Calculations on an O atom (bonded to 2 In, 1 Ga and 1 Zn; 2.61 Å from the defect) at interstitial H (charge -1; as a hydroxyl; nearest metals In at 2.5 Å, In at 2.7 Å, Ga at 2.9 Å, In at 3.0 Å and Ga at 3.0 Å) in amorphous InGaZnO4 with a low mass density of 5.53 g cm⁻³ with LAK on r2SCAN geometries (remark: such values missed their lab check; a learned potential made the glass; it may ionize in a larger cell; metals trap two of the electrons, and in HSE06 such forms are almost never as stable as charge +1; the sign means little, as η is near 1) yield a ¹⁷O quadrupole coupling constant (C_Q) of 1.81 MHz.